| Crystal | Space group | Functional | Hill-averaged shear modulus G_H [GPa] | E_Hill [GPa] | C11 [GPa] | C12 [GPa] | C13 [GPa] | C33 [GPa] |
|---|---|---|---|---|---|---|---|---|
| Au1 Pd1 Pt1 Ti1 | I-4m2, No. 119 | PET-OMat-S (machine-learned potential) | 73.56 | 195.8 | 246.8 | 165.8 | 161.2 | 266.5 |